[DFT (r2SCAN)] Cu₂KPS₄ (Pbcm), NSP calculation: formation energy from the elements = -0.59 eV/atom
[r2SCAN+rVV10] ordered Ni₃Ge₀.₅Si₀.₅ (P4/mmm): D_calc = 8.87 g/cc, decomposition energy ΔEd (compound minus competing phases) = 0 meV per atom, crystal binding energy relative to isolated atoms = 5.14 eV/atom, density of states at the Fermi level = 0.48 per eV per atom
[r2SCAN+rVV10] Rb2GdScO4 (P2/m): bulk modulus = 97 GPa
[DFT (r2SCAN)] Ba₈O₆Si (I4/mmm): bulk modulus = 54 GPa
[DFT (r2SCAN)] NaCe2Y5Th2N10 (P3m1): formation energy from the elements = -1.69 eV/atom
[DFT (r2SCAN)] Mo₂O₆Rb (Cmmm): formation energy from the elements = -2.17 eV/atom
[DFT (r2SCAN)] PtCu8 (I4/mmm), (301) surface (remark: on (301), next to Cu and Pt): DFT-r2SCAN energy of side-by-side H₂ dissociation products = -0.89 eV
[r2SCAN+rVV10] In₃₁MoSbSn₁₆Te₁₅ (P1): bulk modulus = 39 GPa